Simulation summary

LaCdPS [R-3m] | r2SCAN | elastic modulus C33 91.54 GPa | elastic modulus C44 31.18 GPa | Poisson's ratio (Voigt–Reuss–Hill average) 0.317 | isotropic aggregate V_P 4.361 km s⁻¹ | transverse elastic wave velocity in the polycrystal 2.258 km s⁻¹ | elastic Debye temperature θ_D 257.2 K
NbS2 [P6_3/mmc], started as P63/mmc | r2SCAN+D3(BJ) | elastic modulus C33 53.50 GPa | elastic modulus C44 17.44 GPa | Poisson's ratio (Voigt–Reuss–Hill average) 0.221